Pb3Zn2S5 in I4/mmm / r2SCAN+rVV10 / ΔE<sub>f</sub> -0.64 eV atom⁻¹
La2RhNiB2N2 in P-4m2 / HSE / ΔE<sub>f</sub> -1.12 eV atom⁻¹
IrCu15 in P-6m2 / r²SCAN / ΔE<sub>f</sub> 0.03 eV atom⁻¹
ZrTaAu8 in Cmmm / MACE-MPA-0 (machine-learned potential) / ΔE<sub>f</sub> -0.13 eV atom⁻¹
hexagonal Fe<sub>2</sub>ZrSb in #194 / r²SCAN (remark: not the ground state) / ΔE<sub>f</sub> -0.14 eV atom⁻¹
trigonal GaGeP in #156 / OFR2 (remark: doubtful: it includes the strain energy of another functional's geometry) / ΔE<sub>f</sub> -0.28 eV atom⁻¹
BeZn5Te6 in P3m1 / PET-OMat-S (machine-learned potential) / ΔE<sub>f</sub> -0.44 eV atom⁻¹
Hf3TiFe4 in P4/mmm / GGA-PBEsol / ΔE<sub>f</sub> -0.38 eV atom⁻¹
rhombohedral GeSi<sub>3</sub>C<sub>3</sub> in #160 / r²SCAN / ΔE<sub>f</sub> 0.51 eV atom⁻¹
cubic Li<sub>6</sub>PO<sub>5</sub>I in #216 / rSCAN / ΔE<sub>f</sub> -2.31 eV atom⁻¹
orthorhombic In<sub>2</sub>AgNaSe<sub>4</sub> in #40 / WC (remark: doubtful: it includes the strain energy of another functional's geometry) / ΔE<sub>f</sub> -0.48 eV atom⁻¹
GdCoAl5 in P4/mmm / HSE (remark: doubtful: it includes the strain energy of another functional's geometry) / ΔE<sub>f</sub> -0.41 eV atom⁻¹
monoclinic PtSn<sub>2</sub>ZrSe<sub>8</sub> in #10 / r2SCAN+rVV10 (remark: doubtful: it includes the strain energy of another functional's geometry) / ΔE<sub>f</sub> -0.68 eV atom⁻¹
rhombohedral In<sub>2</sub>Ta<sub>2</sub>C in #166 / HSE (remark: doubtful: it includes the strain energy of another functional's geometry) / ΔE<sub>f</sub> -0.41 eV atom⁻¹
hexagonal Al<sub>3</sub>Ga<sub>2</sub>PdLi<sub>3</sub> in #189 / HSE / ΔE<sub>f</sub> -0.45 eV atom⁻¹
HfTi2Te6 in P-31c / BEEF-vdW / ΔE<sub>f</sub> -0.71 eV atom⁻¹